{"compound": "4H-carborundum", "system": "complex of a Si vacancy and Mg incorporated on the Si sublattice (VSi–MgSi), 4H polytype, charge +1, spin 3/2, on the quasi-cubic site of Si and the quasi-cubic site of Si, about C1 symmetry, nucleus: Si with 4 C at 1.84 to 1.89 Å, 1.84 Å from the atom with the most spin", "method": "PBEsol on HSE06 geometries", "remark": "a state with opposed spins is lower; the ground state is unsure; the isotropic part lacks core polarization", "²⁹Si isotropic hyperfine coupling constant [MHz]": 9.22, "anisotropic part b of the silicon-29 hyperfine interaction (where A∥ = a + 2b) [MHz]": 0.18}
{"compound": "elemental silicon-I", "system": "Hf at an interstitial site (Hfᵢ), charge +2, spin 1, about C3v symmetry, nucleus: Si with 4 Si at 2.35 to 2.36 Å, 4.53 Å from the atom with the most spin, mean of 6 alike", "method": "DD-PBE0 on HSE06 geometries", "remark": "the ground state is unsure; the isotropic part lacks core polarization", "²⁹Si isotropic hyperfine coupling constant [MHz]": -10.0, "anisotropic part b of the silicon-29 hyperfine interaction (where A∥ = a + 2b) [MHz]": -0.22}
{"compound": "α-quartz SiO2", "space_group": "P3221", "system": "C on O's site, charge -1, spin 1/2, about C1 symmetry, nucleus: Si with 3 O at 1.65 to 1.66 Å and 1 C at 1.74 Å, 1.74 Å from the atom with the most spin", "method": "PBEsol on HSE06 geometries", "remark": "the isotropic part lacks core polarization", "²⁹Si isotropic hyperfine coupling constant [MHz]": 42.3, "anisotropic part b of the silicon-29 hyperfine interaction (where A∥ = a + 2b) [MHz]": -3.83}
{"compound": "beta-trisilicon tetranitride", "system": "B incorporated on the Si sublattice (BSi), charge 0, spin 1/2, about Cs symmetry, nucleus: Si with 4 N at 1.73 to 1.74 Å, 3.41 Å from the atom with the most spin, mean of 4 alike", "method": "HSE", "remark": "the isotropic part lacks core polarization", "²⁹Si isotropic hyperfine coupling constant [MHz]": 3.77, "anisotropic part b of the silicon-29 hyperfine interaction (where A∥ = a + 2b) [MHz]": -0.48}